Computed values

[PET-OMAD-S (machine-learned potential)] Al₃InSc₄N₈ in P2/m, No. 10: mean atomic volume = 10 Å3/atom
[PBE+D3(BJ)] W3S4Se2 in Cm: mean atomic volume = 18 Å3/atom
[DFT-LDA] PtTe(112̄0) surface in R3̄m, No. 166, thickness t = 7.9 Å: density of electronic states g(E) within roughly 0.2 eV on either side of the Fermi level = 0.498 states/eV per atom
[PBE+D3(BJ)] As₄S₃Se₃ in Cm, No. 8, ultrathin sheet, 3L: cleavage energy = 0.5 J/m^2
[r2SCAN meta-GGA] NbTaTi2Si4 in Pmmm, Al substituting for Si (site 2 of 2), 1 in 16: lattice constant a = 3.574 Å, lattice constant b = 4.506 Å, cell length c = 7.546 Å, mean dopant-site bond length (CN = 12) = 2.773 Å, volumetric strain based on volume per atom = 0.591 %
[PBE0@PBE] ZnMgO₂(112̄0) surface in R3m, No. 160, thickness t = 6.5 Å: ionization potential = 7.5 eV
[DFT (PBEsol)] NiHfSi₂(100) surface in Pmn2₁, No. 31, thickness t = 7.7 Å: surface energy σ = 1.6 J/m^2
[DFT (PBE)] PtCu2 in I4/mmm, (100) surface, 4.1 Å film: density of electronic states g(E) within roughly 0.2 eV on either side of the Fermi level = 0.706 states/eV per atom